Computed values

r²SCAN+rVV10 predicts that the reaction HfCl3* + F* + SiCl4(g) → HfCl4* + SiFCl3(g) at a top Hf atom (originally bonded to already come out onto the surface, 6.3 Å from its site, and has 6 F) on fluorinated (-111) surface of monoclinic HfO2 with 18.3 F atoms per nm² (with surface reconstruction, 1.31 nm² surface cell) (remark: not checked against measurements; a state may be metastable; includes a rearrangement of the surface; the surface has many rebuilt forms, and lower ones may exist; the surface is metastable, as it has a lower form) has a reaction energy of ligand uptake of -0.07 eV. r²SCAN predicts that Ru (Fm-3m) (in tension along [100], other stresses relaxed) (remark: past the first instability in r2SCAN) has a shortest interatomic distance d(Ru–Ru) at the highest stress for pairs that were neighbours before straining of 2.54 Å and a longest Ru–Ru bond length at peak stress (bonds as defined in the unstrained crystal) of 2.93 Å. rev-vdW-DF2 with spin-orbit coupling predicts that a 4-layer stack of H-MoTe2 in AbA BaB AbA BaB stacking (stacking listed bottom to top, anions in uppercase) (remark: not checked against measurements) has a CBM weight on layer 1 from the bottom of 15 %, a CBM weight on layer 2 from the bottom of 35 %, a CBM weight on layer 3 from the bottom of 35 % and a CBM weight on layer 4 from the bottom of 15 %. ωB97M-V//ωB97X-D3(BJ) predicts that gaseous SnMe2(CF3) (name: dimethyl(trifluoromethyl)tin) has an energy change on structural relaxation of the cation after vertical ionization of -0.99 eV and an energy of the optimised anion relative to the vertically formed anion of -0.65 eV. r²SCAN+rVV10 predicts that MoCl5 adsorbed on a full inhibitor layer of 1-octanethiol (bound by OctSH → C8H17S* + ½ H2; 5.9 per nm²), less one molecule per cell, on clean Mo(110) (1.54 nm² supercell) (remark: it binds more strongly between the inhibitors; the adsorbed precursor is ionized, so this holds only at about one per cell; the reference layer relaxed to a lower form) has a shortest chlorine–hydrogen distance, from the molecule to an inhibitor of 2.83 Å, a z-position of the precursor Mo relative to the top heavy atom of the undisturbed layer of 2.3 Å and a Bader net charge of the adsorbate of -0.55 e. transition-state theory on rev-vdW-DF2//r²SCAN+rVV10 (no better than guessing on published processes) predicts that the initial uptake of dicarbonyl(cyclopentadienyl)(ethyl)ruthenium with no inhibitor on amorphous Si3N4 film surface (4.3 NH2/nm² and 4.3 NH/nm²) against amorphous SiO2 film surface (4.1 OH/nm²) (partial pressure of the precursor: 10 Pa) (remark: this method missed its lab check on sticking probabilities; first steps on ideal surfaces, not a film's selectivity; one patch of a glass that a learned potential made; the slab has a lower form; this approach missed its lab check on selectivity; uptake on SiO2 is rough) has a log10 of the relative uptake rate, Si3N4 vs. SiO2, at 150 °C of -5.8. HSE06 on r²SCAN+rVV10 geometries predicts that zincblende AlN with 16.7% Sc cation substitution (stress-free, Al40Sc8N48 SQS supercell, one configuration) (remark: not checked against measurements) has a relative energy (wurtzite phase = 0) of 47.0 meV per formula unit. r²SCAN+rVV10 predicts that Zr substituting for Hf at the 180° domain wall on (100) in ferroelectric orthorhombic (Pca2_1) Hf0.5Zr0.5O2 (with the tetragonal pattern reversed and the polar layers in register, cations ordered in planes that alternate along c, charge 0, defect at (0, 0, 0) of the non-polar parent's cell, one defect per 51 Å² of wall, wall moving with oxygen crossing the cation plane) (remark: not checked against measurements) has an energy barrier for the domain wall to step through the defect in the easier direction of 0.061 eV, an energy barrier for the DW to step through the point defect, hard direction of motion of 0.082 eV, an overall activation energy for the domain wall to cross the defect, easier direction of 0.146 eV, a highest overall energy barrier for domain-wall motion past the defect in the harder direction of 0.152 eV and a total barrier to moving the same area of domain wall with no defect present of 0.112 eV. GGA-PBEsol predicts that cubic Al (Fm-3m) (tensile loading in the [211] direction, uniaxial stress state) has a true stress in tension at 1% strain of 0.86 GPa, a true stress in tension at 2.5% strain of 2.03 GPa, a true stress in tension at 5% strain of 3.77 GPa, a true stress in tension at 7.5% strain of 5.15 GPa, a true stress in tension at 10% strain of 6.16 GPa and a true stress in tension at 12.5% strain of 6.90 GPa. ωB97X-D3(BJ) gives gaseous Ir(O2CH)3⁻ (doublet, anion of: tris(formato)iridium) a Hirshfeld charge on Ir of 0.29 e, a least positive Hirshfeld charge on one formato ligand of -0.48 e, a most positive Hirshfeld charge on one formato ligand of -0.34 e, a Hirshfeld atomic spin population of iridium of 0.91, a lowest Hirshfeld spin population on one formato ligand of 0.01 and a highest Hirshfeld spin population on one formato ligand of 0.04. HSE06 on r²SCAN geometries gives an O atom (bonded to 2 In and 1 Ga; 2.81 Å from the defect) at interstitial H (charge +1; as a hydroxyl; nearest metals Ga at 2.5 Å, In at 2.6 Å, In at 2.6 Å, Zn at 2.8 Å and In at 2.9 Å) in In-Ga-Zn oxide (amorphous, 2:1:1 metal atomic ratio) (remark: such values missed their lab check; a learned potential made the glass; the sign means little, as η is near 1) a C_Q (e²qQ/h) of ¹⁷O of 3.40 MHz. ωB97M-V//ωB97X-D3(BJ) predicts that the dissociation of GeH(OH)⁻ into Ge(OH) and H⁻ in the gas phase (remark: not checked against measurements) has a dissociation energy D_0 of 2.60 eV. r²SCAN+rVV10 gives the reaction OctSH → C8H17S* + H* (by S-H scission, opening one of the surface's Si-N bonds; OctSH = 1-octanethiol) on amorphous Si3N4 with 4.3×10¹⁴ cm⁻² NH2 and 4.3×10¹⁴ cm⁻² NH (2.33 nm² supercell) (remark: its edge-sharing tetrahedra may be unusually reactive; one patch of a glass that a learned potential made; the slab has a lower form) a bond distance of the new H-N bond in the final state of 1.01 Å and a bond distance of the new S-Si bond in the final state of 2.16 Å. optB88-vdW//rev-vdW-DF2 gives CuCp adsorbed on Al-terminated θ-CuAl2(001) (remark: the same calculation in rev-vdW-DF2 missed its lab check) a ΔEf (vs. Cu(s), CH4(g), H2(g)) of 5.25 eV. rev-vdW-DF2//r²SCAN+rVV10 predicts that the reaction Ni* + TMEDA(g) → Ni(TMEDA)* (TMEDA = tetramethylethylenediamine) at the added Ni atom (originally bonded to 4 Cl) on NiCl2(10-14) with one added NiCl2 unit (1.44 nm² surface cell) (remark: not checked against measurements) has a reaction energy of ligand uptake of -2.24 eV. r²SCAN gives an O atom (bonded to 1 In and 2 Ga; 2.81 Å from the defect) at interstitial H (charge -1; as a hydroxyl; nearest metals Zn at 2.4 Å, Zn at 2.4 Å, Zn at 2.6 Å, Ga at 2.7 Å and Ga at 2.8 Å) in amorphous In-Ga-Zn oxide (In:Ga:Zn = 1:3:6) (remark: not checked against measurements; a learned potential made the glass; metals trap two of the electrons, and in HSE06 such forms are almost never as stable as charge +1; includes a lasting rearrangement of the glass; without the cell's charged background, about 0.2 eV higher per unit of positive charge; with the core hole its sign may differ) an initial-state O 1s binding energy relative to the average for oxygen in the defect-free film of 0.39 eV and an initial-state O 1s core-level binding energy shift relative to the same atom in the defect-free structure of -0.16 eV. r²SCAN + defect scattering theory predicts that Ag on Mo's site in MoSi2 (I4/mmm) (remark: not checked against measurements; only the initial slope, as a whole at.% may add far less) has an isotropic average of the dilute-limit defect resistivity per at.% of 141 μΩ cm per at.%, a residual resistivity increase per at.% of defects along [100], dilute limit of 195 μΩ cm per at.% and a dilute-limit defect resistivity per at.% for current along c of 33.1 μΩ cm per at.%. rev-vdW-DF2 gives the reaction Ir(CH2CHCH2)3* → Ir(CH2CHCH2)2(CH2CCH2)* + H* on Si-terminated IrSi(011) (axes b < a < c) (remark: this method missed its lab check) an activation energy from the adsorbed reactant of 1.31 eV and a saddle-point energy with respect to the gaseous reactant of -0.99 eV. r²SCAN+rVV10 predicts that the band of the Si-O stretch of OH bonded to Si (mixed with the motion of the slab's own bonds; bend of OH bonded to Si; one mode per cell) at the reacting site before the step O-HfCl3* + NH3 → O-HfCl2(NH2)* + HCl (earlier: HfCl4 binds at O-H and loses Cl as HCl) on α-cristobalite SiO2(101) surface with 4.9 single silanol groups per nm² (cell area 1.6 nm²) (remark: not checked against measurements) has an infrared intensity per cell for polarization perpendicular to the surface of 11 km/mol. transition-state theory on rev-vdW-DF2//r²SCAN+rVV10 (no better than guessing on published processes) gives the initial uptake of MoOCl4 after the inhibitor acetylacetone (enol) (100 Pa; a layer with a one-molecule gap in each cell wherever it stays) on bare TiN(100) vs. amorphous SiO2 (4.1 OH nm⁻²) (partial pressure of the precursor: 10 Pa) (remark: this method missed its lab check on sticking probabilities; first steps on ideal surfaces, not a film's selectivity; one patch of a glass that a learned potential made; the slab has a lower form; this approach missed its lab check on selectivity; uptake on TiN(100) may be too high) a log10 of the uptake rate on TiN(100) over that on SiO2 at 250 °C of 2.3. DD-r²SCAN predicts that As incorporated on the O sublattice (AsO) in beta-Ga2O3 (O site in a shell of 4 Ga, mean radius 2.01 Å, charge states +3 and +2 with net moments of 0 μB and 1 μB respectively, the +2 state being metastable) (remark: it has rearranged away from the named sites; one charge is never the lowest (negative U); the carrier changes its orbital on the way; the host also self-traps holes; from an extrapolated curve; such barriers missed their lab check, and real ones can be far lower) has a Marcus hole-capture barrier, q = +2 of 0.58 eV. r²SCAN+rVV10 gives an N atom (bonded to C and N, and to Cu of the surface) of intact adsorbed 1,2,4-triazole on bare Cu(111) (coverage 1.14 per nm²) a bonded N–C distance of 1.33 Å, a bond length d(N-N) of 1.35 Å, an adsorbate–surface N–Cu bond length of 2.01 Å and a z − z(top heavy atom of the adsorbate-free surface) of 2.2 Å. HSE06 ΔSCF predicts that the mean line of the regular Si atoms inside the amorphous SiO2 on the channel's lower face in a stack of HfO2/SiO2 on s-Si0.75Ge0.25(001) (pseudomorphic to Si) (remark: one small model of the interface; the alloy is an ordered stand-in; includes this model's interface dipole) has a Si 2p core-level energy below the Si0.75Ge0.25 valence band maximum, with one-point calibration to experiment of 103.34 eV. HSE predicts that a carbon–silicon divacancy (VC–VSi) in 4H-SiC (P63mc) (4H polytype, charge 0, spin 1, on the hexagonal site of Si and the quasi-cubic site of C, about Cs symmetry, nucleus: C with 3 Si at 1.83 Å, with the most spin, mean of 3 alike) (remark: the ground state is unsure) has an A(¹³C) principal value (smallest in magnitude) of 45.2 MHz, an intermediate-magnitude principal value of the ¹³C hyperfine tensor of 45.8 MHz, a largest-magnitude principal value of the ¹³C hyperfine tensor of 114 MHz and a core-polarization contribution to the ¹³C isotropic hyperfine coupling constant of -26.0 MHz. r²SCAN+rVV10 gives one Ta atom on free-standing pristine monolayer InSe (remark: this method missed its lab check; the atom pulls one of the sheet's from its place) an ETS − E_free atom for penetration through the sheet of -3.42 eV and a relative energy of the pass-through transition state (zero: Ta atom in its bulk) of 4.88 eV. scalar-relativistic r²SCAN gives a pair of neutral Ne and Ir atoms in vacuum (most stable electronic state found, plus sign indicates excess positive charge on the Ir side) a dipole moment μ at an interatomic distance of 0.25 Å of 1.61 D, a dipole moment μ at an interatomic distance of 0.3 Å of 0.83 D, a dipole moment μ at an interatomic distance of 0.35 Å of 0.33 D, a dipole moment μ at an interatomic distance of 0.4 Å of -0.41 D, a dipole moment μ at an interatomic distance of 0.45 Å of -1.82 D and a dipole moment μ at an interatomic distance of 0.5 Å of -2.18 D. ωB97M-V/SMD//B3LYP-D4 predicts that the Si–O bond-breaking reaction of Si(OH)3-OAl(OH)2(H2O) (a molecular model of aluminum silicate) with HF and H3O⁺ acting together in water (explicit solvation by 3 extra waters, 1 molar etchant in preassociated form, associative channel) (remark: this method missed its lab check; includes the metal's uptake of water; the metal may hold too few waters; forms with a further bridge, which can be much lower, were left out) has a relative free energy of the product complex (PC) at 25 °C, with the sum of the isolated reactants set to zero of -34.5 kJ mol⁻¹. ωB97X-D3(BJ) gives gaseous C2F5Br⁻ (doublet, anion of: bromopentafluoroethane) a maximum Hirshfeld spin population on a single F atom of 0.06, a lowest Hirshfeld atomic spin density among the C atoms of 0.05, a maximum Hirshfeld spin population on a single C atom of 0.51 and a Hirshfeld atomic spin population of bromine of 0.30. harmonic transition-state theory on optB88-vdW//rev-vdW-DF2 predicts that the reaction SiH3SiHSiH3* → SiH3SiH* + SiH3* on Si/Ti-terminated C54-TiSi2(131) (axes a < b < c) (remark: the same calculation in rev-vdW-DF2 missed its lab check on barriers; an adsorbate has partly split; the saddle has no imaginary mode on a rigid slab; the barrier may be too low, as DFT didn't follow the whole path) has a 300 °C reverse rate constant per site at unit coverages, log10(k/s⁻¹) of 5.6. r²SCAN+rVV10 gives AlMe2(OiPr) adsorbed on bare AlN(10-10) (coverage 0.59 per nm², reacted: split into AlC4H10O (on Al and N) and CH3 (on Al), 1 Al-C bond opened) (remark: not checked against measurements; counts from the monomer, though the vapour can be largely dimers; other products may be lower) an adsorption energy of the reacted state relative to the gas-phase molecule (negative if exothermic) of -4.53 eV. PBEsol ΔSCF on r²SCAN+rVV10 geometries gives a Si atom (in C3H7Cl2Si; bonded to C and 2 Cl, and to O of the surface) of reacted Si(nPr)Cl3 (split into C3H7Cl2Si (on Hf and O) and Cl (on Hf)) on monoclinic HfO2(-111) hydroxylated to 2.3 bridged and 2.3 terminal OH groups/nm² (coverage 0.76 × 10¹⁴ cm⁻²) (remark: its lab check passed, but had no case like this; other products may be lower) a Si 2p3/2 binding energy (referenced to the vacuum level of the adsorbate-free surface, calibrated to one measured line) of 107.19 eV. binary-encounter-Bethe (BEB) theory on Hartree-Fock orbitals with an ωB97M-V threshold predicts that gaseous Ge(OMe)3 (name: trimethoxogermanium) (remark: not checked against measurements) has a total ionization cross section at an incident electron energy of 70 eV of 15.3 Å², a total ionization cross section at an incident electron energy of 100 eV of 15.3 Å², a total ionization cross section at an incident electron energy of 200 eV of 12.6 Å², a total ionization cross section at an incident electron energy of 500 eV of 7.61 Å² and a total ionization cross section at an incident electron energy of 1000 eV of 4.66 Å².